Computed values

With ωB97X-D3(BJ), we obtain for the prereaction complex for the addition MoO₂Cl₂(g) + H₂O(g) → MoO(OH)₂Cl₂(g) (singlet) an entropy at 298 K and 1 bar relative to the separated reactants of -133.5 J/(mol K) and a total Hirshfeld charge on the first reactant's atoms of -0.14 e.

With transition-state theory on HSE06-D3(BJ)//r2SCAN+rVV10, we obtain for the reaction N-[C2H6ClSi]* + HfCl4 → N-HfCl3* + [C2H6ClSi]Cl at a full inhibitor layer of dichlorodimethylsilane (bound by SiMe2Cl2 + H* → SiC2H6Cl* + HCl; 2.6 per nm²), less one molecule per cell, on amorphous Si3N4 with 4.3 NH2 and 4.3 NH per nm² (1.16 nm² cell, gas at 10 Pa) (remark: not checked against measurements; an unconfirmed saddle; its edge-sharing tetrahedra may be unusually reactive; one patch of a glass that a learned potential made; the slab has a lower form; with estimated vibrations) a log10 of the rate constant of the reaction from the adsorbed state in s⁻¹ (250 °C) of -21.1.

Calculations on a short-circuited Al(111)/wurtzite Al₀.₆₇Sc₀.₃₃N(0001)/Al(111) capacitor (10 cation planes thick, ordered alloy with zigzag chains of the rarer cation, fcc Al strained to fit the film, abrupt single-domain model) with RPBE on r2SCAN+rVV10 geometries (remark: the same calculation in HSE06 missed its lab check; an electrode reconstructed) yield an electron barrier (interface that the polarization points away from) of 0.83 eV, an electron barrier (interface that the polarization points toward) of 0.98 eV, a hole barrier (interface that the polarization points away from) of 2.17 eV and a hole barrier (interface that the polarization points toward) of 2.02 eV.

Calculations on the complex formed by hydrogen in an interstitial position and a carbon dopant on a boron site in BN [F4̄3m] (in its lowest form at each charge) with DD-r2SCAN (remark: not checked against measurements) yield a relaxation volume (charge -2, Fermi level at the valence band top) of 10.8 Å³, a relaxation volume (charge -2, Fermi level at the conduction band bottom) of 9.5 Å³, a slope of the formation energy with tensile biaxial strain in the (001) plane (charge -2, Fermi level at the valence band top, minimum over orientations) of -550 meV/%, a slope of the formation energy with tensile biaxial strain in the (001) plane (charge -2, Fermi level at the valence band top, maximum over orientations) of -199 meV/%, a slope of the formation energy with tensile strain under uniaxial stress along [110] (charge -2, Fermi level at the valence band top, minimum over orientations) of -340 meV/% and a slope of the formation energy with tensile strain under uniaxial stress along [110] (charge -2, Fermi level at the valence band top, maximum over orientations) of 23 meV/%.

Calculations on the reaction SiHCl3(g) → SiHCl2* + Cl* (dissociative adsorption; SiHCl2 goes to the P atom and Cl to the Si atom) at the two atoms of one dimer (bare Si and bare P) on 2×1-reconstructed Si(001), otherwise H-terminated (2.36 nm² cell) with RPBE//r2SCAN+rVV10 (remark: r2SCAN+rVV10 missed its lab check on barriers; the saddle covers only part of the step) yield an activation barrier (from the adsorbed state) of 0.90 eV, a transition-state energy (relative to the separated reactants) of 1.17 eV, a reverse barrier of 0.90 eV and an overall barrier (largest rise from any state to a later one) of 1.17 eV.

With transition-state theory on optB88-vdW//r2SCAN+rVV10, we obtain for the reaction Mo(CO)6 → Mo(CO)5* + CO* at a full inhibitor layer of 2,2,6,6-tetramethyl-3,5-heptanedione (enol) (bound by Hthd → C11H19O2* + ½ H2; 1.3 per nm²) on bare (110) face of tungsten (1.48 nm² cell, gas at 10 Pa) (remark: not checked against measurements; from a constrained structure, not a true saddle; its electronic state is in doubt; the rate leaves out the wait in a deeper state, so may be far too fast; the top may be a constrained point on the way into the layer; with estimated vibrations) a log10 of the net rate per site in s⁻¹, ignoring competing reactions (150 °C) of -10.7, a log10 of the net rate per site in s⁻¹, ignoring competing reactions (250 °C) of -9.1 and a log10 of the net rate per site in s⁻¹, ignoring competing reactions (350 °C) of -8.0.

With transition-state theory on r2SCAN+rVV10, we obtain for the reaction Nb-O + H2O → Nb-OH + H-O of one molecule with one Nb-O bond in amorphous Nb2O5 (at one 2.05 Å bond picked as typical, with the attacked Nb bonded to 7 O, and the leaving O to 2 Nb at an angle of 110° to the bond) (remark: not checked against measurements; a learned potential made the glass; other bonds change too; includes the molecule's move from another atom, where it may react more easily; the attacked bond doesn't fully break; no tunnelling or back reaction) a log10 of the prefactor in s⁻¹ (including the zero-point term, 25 °C) of 14.3, a log10 of the prefactor in s⁻¹ (including the zero-point term, 400 °C) of 13.3 and a log10 of the prefactor in s⁻¹ (including the zero-point term, 900 °C) of 13.0.

Calculations on the complex formed by a vacancy on the carbon sublattice and a titanium dopant on a silicon site in 4H-SiC (on the hexagonal site of C and the quasi-cubic site of Si, net spin 1 μB at charge +1 and 0 μB at charge 0) with HSE06 (remark: the spin is unsure) yield a transition level above valence band (+1/0) of 1.35 eV and a transition level below conduction band (+1/0) of 1.79 eV.

With r2SCAN ΔSCF on r2SCAN+rVV10 geometries, we obtain for a C atom (in C3H9Si; bonded to 3 H and Si; one of 2 alike) of reacted SiMe3Cl (split into C3H9Si (on N and Ti) and Cl (on Ti)) on bare TiN(100) surface (coverage 0.86 per nm²) (remark: its lab check passed, but had no case like this; other products may be lower) a core-level C 1s binding energy (from the Fermi level, calibrated to one measured line) of 285.21 eV.

Calculations on the IrAl(110) slab with one Ni atom substituted at the Al site 2.2 Å below its Al/Ir-terminated surface with rev-vdW-DF2 (remark: this method missed its lab check on pure metals) yield a substitution energy (Ni taken from ferromagnetic solid Ni, Al returned to solid Al) of 2.26 eV and a segregation energy (from the like site 4.4 Å deep, negative if this site is favored) of -0.05 eV.

With rev-vdW-DF2, we obtain for BCl₂ adsorbed on the Ru(0001) surface precovered with 23.6 × 10^14 B atoms/cm² (1.02 nm² cell) (remark: the layer has a lower arrangement that the search missed; the search may have missed a lower arrangement of the layer) a net Bader charge on the adsorbate of -0.05 e, a work function change on adsorption of 0.33 eV and a highest harmonic wavenumber of the adsorbate of 841 cm-1.

Calculations on the reaction HfCl4 → HfCl3* + Cl* on a-SiO₂ surface terminated by 4.1 Si-CH₃ nm⁻² (1.45 nm² cell, gas at 10 Pa) with transition-state theory on optB88-vdW//r2SCAN+rVV10 (remark: r2SCAN+rVV10 missed its lab check on sticking probabilities; an unconfirmed saddle; may include the release of crowding strain; one patch of a glass that a learned potential made; the slab may have a lower form; with estimated vibrations) yield a log10 of the net rate per site in s⁻¹, ignoring competing reactions (150 °C) of -11.4, a log10 of the net rate per site in s⁻¹, ignoring competing reactions (250 °C) of -9.2, a log10 of the net rate per site in s⁻¹, ignoring competing reactions (350 °C) of -7.6 and a log10 of the net rate per site in s⁻¹, ignoring competing reactions (450 °C) of -6.5.